{"compound": "TiTaAlC", "space_group": "P-3m1, trigonal", "method": "PET-OMat-S (machine-learned potential)", "volume [Å³ per atom]": 14}
{"compound": "WTi3C4", "space_group": "R-3m, rhombohedral", "system": "Mg incorporated on the Ti sublattice (MgTi) (site 2 of 2), sublattice concentration 1/12", "method": "DFT-r2SCAN", "remark": "doubtful: it includes the strain energy of another functional's geometry", "substitution energy [eV]": 3.8}
{"compound": "CsSeO4", "space_group": "I41/amd", "system": "(001) surface, 3.6 Å film", "method": "DFT-PBEsol", "mean distance to the nearest neighbour [Å]": 1.944, "distance between the film's outermost nuclei [Å]": 1.890, "shortest distance between two atoms [Å]": 1.661}
{"compound": "In3AsSb2", "space_group": "Cm, monoclinic", "system": "neutral As on the Sb site (AsSb), (001) biaxial strain ε = +2.25%, 30-atom cell, relative to the pure elements", "method": "DFT-PBEsol", "formation energy [eV]": -0.1}
{"compound": "pyrite-type PtP2", "space_group": "Pa-3", "method": "DFT-PBEsol", "formation energy [eV per atom]": -0.8}
{"compound": "VWN2", "space_group": "Imm2", "method": "SevenNet-0 (machine-learned potential)", "volume [Å³ per atom]": 10}
{"compound": "orthorhombic GeS", "space_group": "Pnma", "system": "sheet, 4 layers", "method": "GLLB-SC", "remark": "doubtful", "mean electron effective mass [electron masses]": 0.53}
{"compound": "Ni2CuZn", "space_group": "Fm-3m, cubic", "system": "(110) slab, 6.1 Å thick layer", "method": "DFT-PBE", "remark": "doubtful", "density of states within about 0.2 eV of the Fermi level [states/eV per atom]": 0.717}
{"compound": "Mg3Si2GeN3P3", "space_group": "P31m, trigonal", "method": "DFT-PBEsol", "hole mass (harmonic mean over directions) [m_e]": 0.385, "shear modulus (Hill average) [GPa]": 42.68, "Young's modulus (Hill average) [GPa]": 110.1, "highest zone-centre vibration of the computed cell [cm⁻¹]": 908.0, "Poisson's ratio (Hill average)": 0.290, "longitudinal speed of sound in a polycrystal [km/s]": 7.045}
{"compound": "HfTiO4", "space_group": "P21212", "system": "(010) surface, 10.1 Å film", "method": "DFT-HSE06", "ionization potential [eV]": 7.8}
{"compound": "AlBAs2", "space_group": "R3m, rhombohedral", "system": "(11-20) slab, 16.7 Å thick layer", "method": "PBEsol+D3(BJ)", "ionization potential [eV]": 4.6}
{"compound": "cubic boron monoarsenide", "space_group": "F-43m, cubic", "system": "(110) slab, 15.3 Å thick layer", "method": "DFT-PBE", "calculated smallest direct gap [eV]": 1.432, "observed": "bulk BAs (F-43m): smallest direct gap 4.12 eV (298 K, ellipsometry)"}
{"compound": "TiCo2Be", "space_group": "Fm-3m, cubic", "method": "WC", "density of states within about 0.4 eV of the Fermi level [states/eV per atom]": 0.328}
{"compound": "rock-salt burnt lime", "system": "(110) slab, 10.2 Å thick layer", "method": "PBE+D3(BJ)", "remark": "doubtful: it includes the strain energy of another functional's geometry", "surface energy [J/m²]": 1.8, "observed": "CaO (Fm-3m): mean surface energy 1.37 J/m² (296 K, surface enthalpy from heat of dissolution of powder, heat of solution calorimetry)"}
{"compound": "NbSiC2", "space_group": "P63mc", "system": "(11-20) surface, 4.8 Å film", "method": "DFT (LDA)", "remark": "doubtful: the average over energy may be far from the value at the Fermi level itself, and can even change the other way", "density of states within about 0.2 eV of the Fermi level [states/eV per atom]": 0.223}
{"compound": "Fe3Ni2", "space_group": "Immm, orthorhombic", "system": "(001) slab, 13.1 Å thick layer", "method": "MEAM (force field)", "surface energy [J/m²]": 2.2}